amorphous SiO2 with 4.1 OH/nm², isopropoxodimethylaluminium adsorbed on a full inhibitor layer of acetic acid (bound by AcOH + OH* → C2H3O2* + H2O; 3.4 per nm²), less one molecule per cell,, 1.45 nm² cell by transition-state theory on ωB97M-V//r2SCAN+rVV10 (remark: not checked against measurements; one patch of a glass that a learned potential made; the slab has a lower form; with estimated vibrations) → Arrhenius activation energy of molecular desorption (250 °C) 1.38 eV, log10 of the rate constant of molecular desorption in s⁻¹ (150 °C) 3.7, log10 of the rate constant of molecular desorption in s⁻¹ (250 °C) 6.9, log10 of the rate constant of molecular desorption in s⁻¹ (350 °C) 9.0